Calculated properties

Crystal & Symmetry & Method & Result \\
\hline
InMnTlCl4 & P21/m, #11 & r2SCAN+U+rVV10 & mean Bader basin volume (Tl) 30.6 Å³; mean Bader basin volume (Mn) 13.3 Å³; mean Bader basin volume (In) 30.6 Å³; mean Bader basin volume (Cl) 31.5 Å³ \\
La3Ag9Al2 & Immm & r2SCAN meta-GGA & volume 21.8 Å³/atom \\
Mn2U & Fd-3m, #227 & r2SCAN meta-GGA & elastic constant (C11) 155 GPa; elastic constant (C12) 24.4 GPa; elastic constant (C44) 66.2 GPa \\
Mn12N5 & P-31m & r2SCAN meta-GGA & log moment slope with log volume 0.92; hydrostatic bulk modulus 96.3 GPa \\
AlGaIr2Ca2 & Ibam, #72 & r2SCAN meta-GGA & mean Bader basin volume (Ca) 14.5 Å³; mean Bader basin volume (Ir) 36.1 Å³; mean Bader basin volume (Ga) 14.0 Å³; mean Bader basin volume (Al) 6.5 Å³ \\
MnCeSi2 & Cmcm, #63 & r2SCAN meta-GGA & mean interband ε2 from 800 to 2500 nm 35 \\
juangodoyite Na2CuC2O6 & P21/c, #14 & r2SCAN meta-GGA & net moment 0.09 μB/atom \\
IrYbSb & Pnma, #62 & r2SCAN meta-GGA & mean Bader charge (Yb) 1.47 e; mean Bader charge (Ir) -1.46 e; mean Bader charge (Sb) -0.02 e \\
Ga2Mn3Ho3Si & P-62m, #189 & r2SCAN meta-GGA & net moment without 4f moments 0.00 μB per formula unit \\
MnFrBr3 & P63/mmc, #194 & r2SCAN+U+rVV10 & electron density of states mass 1.6 m_e; effective density of conduction states at 300 K 5e+19 per cm³; distance to the next conduction band of its spin 0.16 eV; hole mass 4.4 m_e; hole density of states mass 17 m_e; effective density of valence states at 300 K 1.7e+21 per cm³ \\
Pt4Pd2Y2B & I4/mmm, #139 & r2SCAN meta-GGA & mean Bader basin volume (Y) 13.0 Å³; mean Bader basin volume (Pd) 17.2 Å³; mean Bader basin volume (Pt) 20.0 Å³; mean Bader basin volume (B) 5.9 Å³ \\
Sn2CoLa & Cmcm, #63 & r2SCAN meta-GGA & net moment 0.00 μB/atom \\
PuMnAgO6 & P-31c, #163 & r2SCAN meta-GGA & hole mass (in the ab plane) 2.0 m_e; hole mass (along c) 0.96 m_e \\
Co2NiSe4 & Fd-3m, #227 & r2SCAN meta-GGA & calculated band gap 0.00 eV \\
Ag2SrS2 & P-3m1, #164 & HSE06 hybrid DFT & calculated band gap 1.85 eV \\
NiCs2ICl6 & I4/mmm, #139 & r2SCAN+U+rVV10 & nearest neighbours (Ni–Cl) 2.26 Å; nearest neighbours (I–Cl) 2.51 Å; nearest neighbours (Cs–Cl) 3.78 Å \\
CuIr2Ca2 & Immm, #71 & r2SCAN meta-GGA & electrons per atom (filled shells, Ir 5d) 8.3; band centre from the Fermi level (filled shells, Ir 5d) -2.90 eV; electrons per atom (filled shells, Cu 3d) 9.8; band centre from the Fermi level (filled shells, Cu 3d) -3.03 eV \\
C8H10N4OS2 & P21, #4 & r2SCAN+rVV10 & electron mass (along a) 2.1 m_e; electron mass (along b) 11 m_e \\
Rh2ScSr4O9 & P321, #150 & r2SCAN shifted to the HSE06 gap & refractive index at 589 nm (across c) 2.08; refractive index at 589 nm (along c) 1.71 \\
C30H44S4 & P-1, #2 & r2SCAN+rVV10 & distance to the next valence band 0.34 eV \\
Chevrel-phase Mo6CeSe8 & - & r2SCAN meta-GGA & nearest neighbours (Mo–Se) 2.52 Å; nearest neighbours (Ce–Se) 2.90 Å \\
InMg2AgS4 & I-42m, #121 & r2SCAN shifted to the HSE06 gap & refractive index at long wavelengths 2.18; electronic permittivity 4.75; refractive index at 589 nm 2.29; birefringence at long wavelengths 0.014; birefringence at 589 nm 0.024; Abbe number 12 \\
Al4IrRh3 & Pmmm, #47 & r2SCAN meta-GGA & mean Bader basin volume (Rh) 21.1 Å³; mean Bader basin volume (Ir) 23.9 Å³; mean Bader basin volume (Al) 4.7 Å³ \\
In2ZrY & Cmmm, #65 & r2SCAN meta-GGA & resistivity times mean free path along worst axis 25.3 ×10⁻¹⁶ Ω m² \\